{"compound": "alpha-cristobalite SiO2 (101) surface carrying 4.9 × 10¹⁴ single silanols/cm²", "system": "band of the antisymmetric Hf-N stretch of N bonded to two C and Hf (mixed with the rock of CH3 bonded to N; bend of OH bonded to Hf and Si; one mode per cell) at the reacting site after the step B-O-H* + Hf(NMe2)4 → B-O-Hf(NMe2)3* + HNMe2 (earlier: BCl3 binds at O-H and loses Cl as HCl, then H2O replaces the grafted group's Cl with OH, releasing HCl (twice)), lateral cell size 1.6 nm²", "method": "rev-vdW-DF2", "remark": "not checked against measurements; the product may have lower forms", "IR intensity per cell with the field normal to the surface [km/mol]": 9.8}